Task: estimate the HSE06 with spin–orbit coupling result for free carriers (electrons) in Au1 I4 Na1 O12 in P1, triclinic.
Answer: S (900 K, doping 1e+18 cm⁻³) -763 μV K⁻¹, S (900 K, doping 1e+19 cm⁻³) -564 μV K⁻¹, S (900 K, doping 1e+20 cm⁻³) -365 μV K⁻¹ and S (900 K, doping 1e+21 cm⁻³) -158 μV K⁻¹

Task: estimate the r²SCAN result for B2 Ba2 O5 in P2$_1$/c, monoclinic.
Answer: minimum B–O interatomic distance 1.35 Å and minimum Ba–O interatomic distance 2.60 Å

Task: estimate the r²SCAN with spin–orbit coupling result for free carriers (electrons) in Cd4 S1 Se1 Te2 in I-42m, tetragonal.
Answer: S (300 K, doping 1e+18 cm⁻³) -209 μV K⁻¹, S (300 K, doping 1e+19 cm⁻³) -71 μV K⁻¹ and S (300 K, doping 1e+20 cm⁻³) -22 μV K⁻¹

Task: estimate the HSE06 with spin–orbit coupling result for holes in Ag2CdGeS4 in Pna21.
Answer: S (900 K, doping 1e+18 cm⁻³) 744 μV K⁻¹, S (900 K, doping 1e+19 cm⁻³) 545 μV K⁻¹, S (900 K, doping 1e+20 cm⁻³) 348 μV K⁻¹ and S (900 K, doping 1e+21 cm⁻³) 163 μV K⁻¹

Q: What does r²SCAN give for ZrIrBi in F-43m?
A: The 1D u$_{rms}$(Zr) at 0 K is 0.034 Å, the 1D u$_{rms}$(Ir) at 0 K is 0.029 Å and the 1D u$_{rms}$(Bi) at 0 K is 0.028 Å.

Q: What does r²SCAN give for Ag1 O4 Re1 in I4$_1$/a, tetragonal?
A: The rms displacement of Ag along c at 298 K is 0.131 Å, the rms thermal displacement of Ag atoms normal to the c axis at 298 K is 0.138 Å, the rms displacement of Re along c at 298 K is 0.123 Å, the rms thermal displacement of Re atoms normal to the c axis at 298 K is 0.109 Å, the rms displacement of O along c at 298 K is 0.146 Å and the rms thermal displacement of O atoms normal to the c axis at 298 K is 0.135 Å.

Task: estimate the r²SCAN with spin–orbit coupling result for electrons in Hg3ZnS4 in P-43m (remark: The undoped crystal's own electrons and holes change the coefficient by 10 μV/K or more up to 10¹⁸ per cm³ at 600 K and up to 10¹⁸ at 900 K, and the second set's often at heavier doping and lower temperature too. Those values hang on the gap, and on giving electrons and holes the same relaxation time. r2SCAN usually makes a gap too narrow. HSE06 gives these bands a gap of 1.04 eV).
Answer: S (600 K, doping 1e+18 cm⁻³) -234 μV K⁻¹ and S (600 K, doping 1e+19 cm⁻³) -103 μV K⁻¹

Q: What does r²SCAN give for As1 P1 Si1 Zn1 in I2$_1$2$_1$2$_1$, orthorhombic?
A: The powder SHG coefficient is 57.1 pm/V, the maximum SHG coefficient d for parallel pump and harmonic polarizations is 78.0 pm/V and the Miller δ is 0.074 pm/V.